Simulation summary

| Formula | Symmetry | System | Functional | Remark | Result | expt. |
|---|---|---|---|---|---|---|
| monoclinic Hf$_{3}$SSe$_{3}$Te$_{2}$ | Cm | +1.6% (100) biaxial strain, out-of-plane dimension fixed | DFT-LDA | doubtful: the gap is so narrow that the bands may be crossed or inverted | calculated minimum direct band gap 0.275 eV | - |
| PrAg₃Sb₂ | P3̄m1 | - | DFT (PBEsol) | - | volume per atom 22.1 Å³/atom | - |
| hexagonal diamond Sn | P6$_{3}$/mmc | - | DFT (PBEsol) | - | c$_{33}$ 88.25 GPa; c$_{44}$ 18.53 GPa; Voigt-Reuss-Hill Poisson ratio ν$_{VRH}$ 0.272; empirically predicted hardness H$_{V}$ 3.436 GPa; isotropic aggregate V$_{P}$ 3.583 km s⁻¹; polycrystalline shear wave velocity 2.005 km s⁻¹ | Sn (I41/amd): Poisson's ratio = 0.33 (293 K, annealed), Vickers hardness = 5 kgf/mm², or 0.049 GPa (typical value), transverse speed of sound = 1.67 km/s (293 K, isotropic solid); Sn (phase not stated): longitudinal speed of sound = 3.32 km/s (plate (bulk) velocity) |
| tetragonal intermetallic Sc$_{2}$Au | I4/mmm | - | PET-OMat-S (machine-learned potential) | without LO-TO splitting | ω$_{max}$(Γ) 220 1/cm | - |